{"formula": "PbOsCl₆", "sg": "C2/c", "xc": "r2SCAN+rVV10", "magnetization M [Bohr magnetons per atom]": 0.00}
{"formula": "Tl₂CdFeCl₆", "sg": "P4mm", "xc": "r2SCAN+U+rVV10", "magnetization M [Bohr magnetons per atom]": 0.00}
{"formula": "Hf₄CrZn₃", "sg": "P4/mmm", "xc": "r2SCAN", "magnetization M [Bohr magnetons per atom]": 0.17}
{"formula": "EuGa2Br8", "sg": "C2/m", "xc": "r2SCAN+rVV10", "magnetization M [Bohr magnetons per atom]": 0.64}
{"formula": "GdSb₂O₄I", "sg": "P4/mmm", "xc": "r2SCAN", "magnetization M [Bohr magnetons per atom]": 0.00}
{"formula": "Rh₃ZnIn₃", "sg": "R-3m", "xc": "r2SCAN", "magnetization M [Bohr magnetons per atom]": 0.07}
{"formula": "AgCrF6", "sg": "P-1", "xc": "r2SCAN+U", "magnetization M [Bohr magnetons per atom]": 0.12}
{"formula": "Cs₆PaO₆", "sg": "R-3", "xc": "r2SCAN+rVV10", "magnetization M [Bohr magnetons per atom]": 0.08}
{"formula": "CoNi₃Rh₃", "sg": "P6₃/m", "xc": "r2SCAN", "magnetization M [Bohr magnetons per atom]": 1.13}
{"formula": "Fe₄Pd₅Au", "sg": "P4/mmm", "xc": "r2SCAN", "magnetization M [Bohr magnetons per atom]": 1.43}
{"formula": "Sr₅Pu₃O₁₂", "sg": "Amm2", "xc": "r2SCAN+U", "magnetization M [Bohr magnetons per atom]": 0.50}
{"formula": "BaWF₇", "sg": "P2₁/c", "xc": "r2SCAN+U", "magnetization M [Bohr magnetons per atom]": 0.11}